Calculated properties

HSE06 run on hexagonal VB₂, applied [0001]–[11̄00] shear of +4.5% (remark: without LO-TO splitting) finished: highest Γ-point phonon frequency = 960 cm-1
PET-OMAD-S (machine-learned potential) run on Zr₂CN₄ in P3̄m1 finished: polycrystalline shear modulus in the Voigt-Reuss-Hill approximation = 27.47 GPa, E_VRH = 78.09 GPa, C11 = 235.8 GPa, C12 = 148.6 GPa, C13 = 103.5 GPa, C33 = 314.4 GPa